[r2SCAN+rVV10 on rescaled r2SCAN geometries] IrAl in Pm-3m, cubic, V_Ir–H complex (remark: not checked against measurements; the real crystal is probably full of vacancies, unlike this ideal one): log10 of the vacancy concentration per host atom required to trap 50% of the H at 100 °C = -13.7, log10 of the vacancy concentration per host atom required to trap 50% of the H at 400 °C = -7.8, log10 of the vacancy concentration per host atom required to trap 50% of the H at 800 °C = -5.1
[DFT (r2SCAN)] amorphous oxide with a metal composition of In:Ga:Zn = 2:1:1, In atom (bonded to 6 O at 2.10 to 2.50 Å), defect-free, quenched sample 7 (remark: such values missed their lab check, which had only other elements; a learned potential made the glass): ¹¹⁵In C_Q = 256 MHz, asymmetry parameter of the nuclear quadrupole interaction = 0.40
[r2SCAN ΔSCF on r2SCAN+rVV10 geometries] (2×2)-O/Ru(0001) (0.25 ML, hcp hollow), C atom (in C14H17Ru; bonded to 3 H and C) of the adsorbed product of the step Ru(EtCp)2 → C14H17Ru* + H* (Ru(EtCp)2 dissociates at a C-H bond of an ethyl's CH3), coverage 0.99 per nm² (remark: its lab check passed, but had no case like this; the product may have lower forms): C 1s XPS peak position on a Fermi-referenced binding-energy scale calibrated with one measured line = 284.39 eV
[HSE06 on r2SCAN geometries] a-InGaZnO4, In atom (neighbours O at 2.04, 2.07, 2.11, 2.15 and 2.20 Å; nearest metal Ga at 3.19 Å; 4.93 Å from the defect) at an O vacancy holding one H (charge 0; as H on metal; the missing O was bonded to 2 Ga and 1 Zn; nearest metals Zn at 1.8 Å, Ga at 1.9 Å, Ga at 1.9 Å, Zn at 3.2 Å and In at 3.3 Å) (remark: not checked against measurements; a learned potential made the glass; it may ionize in a larger cell; this method's Ga and In couplings were 30 to 70% too small in two measured radicals; the isotropic part lacks core polarization; this form is never the stable one in HSE06): ¹¹⁵In hyperfine tensor average (Axx + Ayy + Azz)/3 = 84.0 MHz, smallest-magnitude eigenvalue of the In-115 hyperfine matrix = 82.0 MHz, A_mid(¹¹⁵In) (hyperfine principal value of intermediate magnitude) = 82.0 MHz, A_max(¹¹⁵In) (hyperfine principal value of largest magnitude) = 89.0 MHz
[HSE06 at r2SCAN's lattice] Si-I, N in an interstitial position, charge +1, C2v symmetry, local vibrational mode: the 2nd highest of 2: ω_harm (64-site cell, 1 k-point) = 822 cm⁻¹
[r2SCAN+rVV10] uncovered (110) face of tungsten, Si atom (in C3H9Si; bonded to 3 C, and to 3 W of the surface) of the adsorbed product of the step SiMe3(NMe2) → SiMe3* + NMe2*, coverage 0.88 per nm² (remark: the product may have lower forms): smallest bonded Si–C distance = 1.90 Å, largest bond length d(Si–C) = 1.92 Å, distance from Si to the nearest surface W atom = 2.62 Å, maximum Si–W bond distance to the substrate = 2.77 Å, z − z(top heavy atom of the adsorbate-free surface) = 2.2 Å
[DFT (r2SCAN)] SrIn in Fdd2, axes c < a < b: cell length a = 10.083 Å, unit-cell parameter b = 25.962 Å, lattice parameter c = 8.419 Å
[ωB97M-V//r2SCAN+rVV10] hydroxylated monoclinic HfO2(-111), with 2.3 terminal OH and 2.3 bridging OH per nm², reaction O-H* + Ir(acac)3 → O-Ir(acac)2* + Hacac (first ligand exchange), 1.31 nm² cell (remark: r2SCAN+rVV10 missed its lab check on barriers; crowded by its periodic images): activation barrier relative to the adsorbed state = 1.61 eV, reverse barrier (from the adsorbed state) = 2.61 eV
[r2SCAN with HSE06 band edges] α-AlF3, substitutional Cr on the Al site (remark: less sure for a partly filled d or f shell; an unsure finite-size correction; the carriers may be the host's own; a charge may not be stable; the host's gap may be too narrow; this method missed its lab check): (2+/1+) level relative to the valence band maximum = 0.56 eV, (2+/1+) level's depth below the conduction band minimum = 9.96 eV
[RPBE//rev-vdW-DF2] reaction CO* → C* + O* on Ni/Si-terminated NiSi(111) precovered with 13.0 Si per nm², 1.16 nm² cell (remark: the surface itself rearranges; the clean surface was searched harder than the layer): ΔΔE_TS (covered − clean, each vs. gas phase) = 0.40 eV
[transition-state theory on rev-vdW-DF2//r2SCAN+rVV10] OH-terminated amorphous SiO2 (4.1 OH nm⁻²), reaction O-[C5H13O2Si]* + HfCp2Me2 → O-Hf(C5H5)2Me* + [C5H13O2Si]Me (HfCp2Me2 = bis(cyclopentadienyl)dimethylhafnium) at a full inhibitor layer of trimethoxy(propyl)silane (bound by Si(nPr)(OMe)3 + H* → SiC5H13O2* + CH4O; 2.8 per nm²), less one molecule per cell,, 1.45 nm² cell, gas at 10 Pa (remark: not checked against measurements; a higher saddle may lie on the way; from a constrained structure, not a true saddle; one patch of a glass that a learned potential made; the slab has a lower form; with estimated vibrations): log10 of the first-order rate constant for reaction of the adsorbed species, in s⁻¹, at 250 °C = -12.7
[DFT (r2SCAN)] Ge in Fd-3m, Bi on Ge's site at the 30° Shockley partial, Burgers vector 1/6⟨112⟩, line along ⟨110⟩, glide plane (111), core structure: glide set, with its core atoms paired along the line, one defect per 16.1 Å of line: nearest-neighbor distance of Bi at the dislocation core, charge state +1 = 2.67 Å, Loewdin partial charge of the bismuth atom at the dislocation core, for overall defect charge +1 = 0.32 e, core-centre distance of the minimum-energy site, charge +1 = 3.3 Å, ΔV/V (Voronoi) of its most favorable site in the clean core (q = +1) = 4.3 %
[rev-vdW-DF2//r2SCAN+rVV10] XeF2 on bare TiO2 anatase (101), coverage 0.86 per nm², intact (remark: not checked against measurements; at best metastable, as a reacted form is lower in r2SCAN+rVV10): electronic adsorption energy ΔE_ads, exothermic negative = -0.68 eV
[B3LYP-D4/C-PCM] aqueous cleavage of the Si-Si bond of Si(OH)-Si at a corner of a ten-atom cage cut from silicon and capped with H, as on a (111) face (a cluster model of silicon) by water, 3 further explicit waters, in pure water, associative path (remark: this method missed its lab check): free-energy increase ΔG at 25 °C between the two states identified by ωB97M-V as setting the barrier = 110.6 kJ/mol
[DFT (r2SCAN)] beta-Si3N4, substitutional Pt on the Si site, net spin 1 μB at charge -1 and 0 μB at charge -2 (remark: the spin is unsure; such energies were too low in their lab check): vertical emission energy for recombination of a conduction band electron with the defect in charge state -1 = 1.50 eV, vertical electron photoionization energy of the defect in charge state -2 = 3.27 eV, Eem^vert (h⁺ capture, initial q = -2) = 1.71 eV, vertical optical ionization energy, hole to the valence band, initial charge state -1 = 3.49 eV
[harmonic transition-state theory on RPBE//rev-vdW-DF2] reaction MeCpH* → (MeCp)* + H* on Ir(211), MeCpH: 1-methylcyclopentadiene: log10 of the forward rate constant in s⁻¹ at 200 °C = 5.7, log10 of the forward rate constant in s⁻¹ at 300 °C = 7.0, log10 of the forward rate constant in s⁻¹ at 400 °C = 7.9, log10 of the reverse rate constant in s⁻¹ at 300 °C, per site at unit coverages = 3.8, reactive sticking coefficient at 300 °C (log10) = 0.0